Computed values

When triclinic Dy₂PdGeO₆ [P1̄] is calculated with r²SCAN, the E_form is -2.63 eV per atom.
We ran r²SCAN on orthorhombic CaTiVCoCu [Imma] and found that its D_calc is 4.77 g/cm³, its E_hull (compound itself excluded from the hull) is 48 meV/atom, its cohesive energy is 4.17 eV per atom and its DOS at the Fermi level is 0.76 per eV per atom.
When monoclinic Y₃N [C2/m] is calculated with r²SCAN, the net magnetization is 0.00 μ_B/atom.
When orthorhombic Fe₃SiC [Cmcm] is calculated with PBEsol, the net magnetization is 0.00 μ_B/atom.